Simulation summary

aqueous [Y(OH)4(H2O)2]⁻, octahedral, singlet | ωB97M-V/SMD//B3LYP-D4 with 12 explicit outer waters | mean total intrinsic atomic orbital charge on the outer waters -0.50 e
aqueous species Pt(OH)₆²⁻, octahedral, singlet | ωB97M-V/SMD//B3LYP-D4 with 12 explicit outer waters | mean total intrinsic atomic orbital charge on the outer waters -0.85 e
aqueous-phase C₆H₁₆NO₃⁺, singlet, protonated at alcohol O ×3 and amine N; ligand, in any protonation state: triethanolamine | ωB97M-V/SMD//B3LYP-D4 with 12 explicit outer waters | mean total intrinsic atomic orbital charge on the outer waters 0.02 e
water-solvated dianion C₆H₇N₃O₂²⁻, singlet; ligand, in any protonation state: L-histidinate | ωB97M-V/SMD//B3LYP-D4 with 12 explicit outer waters | mean total intrinsic atomic orbital charge on the outer waters -0.75 e
aqueous [Cr(OH)2(H2O)4]⁺, octahedral, quartet | ωB97M-V/SMD//B3LYP-D4 with 12 explicit outer waters | mean total intrinsic atomic orbital charge on the outer waters 0.25 e
C₆H₅O₂(1−) (solvent: water), singlet, protonated at phenolic O; ligand, in any protonation state: catecholate | ωB97M-V/SMD//B3LYP-D4 with 12 explicit outer waters | mean total intrinsic atomic orbital charge on the outer waters -0.35 e
[Ga(OH)₂(H₂O)₄]⁺ cation in water, octahedral, singlet | ωB97M-V/SMD//B3LYP-D4 with 12 explicit outer waters | mean total intrinsic atomic orbital charge on the outer waters 0.27 e
[Te(OH)₆] in water, octahedral, singlet | ωB97M-V/SMD//B3LYP-D4 with 12 explicit outer waters | mean total intrinsic atomic orbital charge on the outer waters 0.20 e
aqueous species Cr(OH)(H₂O)₅²⁺, octahedral, quartet | ωB97M-V/SMD//B3LYP-D4 with 12 explicit outer waters | mean total intrinsic atomic orbital charge on the outer waters 0.64 e
CH₅N(aq), singlet; ligand, in any protonation state: methylamine | ωB97M-V/SMD//B3LYP-D4 with 12 explicit outer waters | mean total intrinsic atomic orbital charge on the outer waters -0.13 e
aqueous-phase C₇H₆NO₄⁺, singlet, protonated at carboxyl O ×2 and ring N; ligand, in any protonation state: dipicolinate | ωB97M-V/SMD//B3LYP-D4 with 12 explicit outer waters | mean total intrinsic atomic orbital charge on the outer waters 0.30 e
[Sn(OH)₅(H₂O)]⁻(aq), octahedral, singlet | ωB97M-V/SMD//B3LYP-D4 with 12 explicit outer waters | mean total intrinsic atomic orbital charge on the outer waters -0.41 e
[Ti(H₂O)₇]⁴⁺ in aqueous solution, capped trigonal prismatic, singlet | ωB97M-V/SMD//B3LYP-D4 with 12 explicit outer waters | mean total intrinsic atomic orbital charge on the outer waters 1.32 e
aqueous-phase C₂H₆NO₂⁺, singlet, protonated at amine N and carboxyl O; ligand, in any protonation state: glycinate | ωB97M-V/SMD//B3LYP-D4 with 12 explicit outer waters (remark: a structure keeps a stray imaginary mode) | mean total intrinsic atomic orbital charge on the outer waters 0.22 e
[Pd(OH)₃(H₂O)₃]⁺ cation in water, octahedral, singlet | ωB97M-V/SMD//B3LYP-D4 with 12 explicit outer waters | mean total intrinsic atomic orbital charge on the outer waters 0.35 e
NH₂O(1−) (solvent: water), singlet; ligand, in any protonation state: hydroxylamine | ωB97M-V/SMD//B3LYP-D4 with 12 explicit outer waters | mean total intrinsic atomic orbital charge on the outer waters -0.54 e
aqueous species TeO₂(OH)₂²⁻, seesaw, singlet | ωB97M-V/SMD//B3LYP-D4 with 12 explicit outer waters | mean total intrinsic atomic orbital charge on the outer waters -0.81 e
[Fe(OH)₃(H₂O)₃] in water, octahedral, sextet | ωB97M-V/SMD//B3LYP-D4 with 12 explicit outer waters | mean total intrinsic atomic orbital charge on the outer waters -0.11 e
C₂H₄N₄(aq), singlet, protonated at ring N; ligand, in any protonation state: 3-amino-1,2,4-triazole | ωB97M-V/SMD//B3LYP-D4 with 12 explicit outer waters | mean total intrinsic atomic orbital charge on the outer waters -0.13 e